| Formula | Space group | Case | Functional | Remark | C_Q(¹⁷O) [MHz] | Local spin population from Voronoi analysis [electrons] |
|---|---|---|---|---|---|---|
| o-HfO2 | Pca21 | Sr_Hf–Ta_Hf, charge 0, spin 1/2, about C1 symmetry, nucleus: O with 1 O at 2.08 Å and 4 Hf at 2.19 to 2.31 Å, 2.08 Å from the atom with the most spin | r2SCAN on HSE06 geometries | this charge is never the stable one; the electron may be partly the host's own | -5.25 | 0.349 |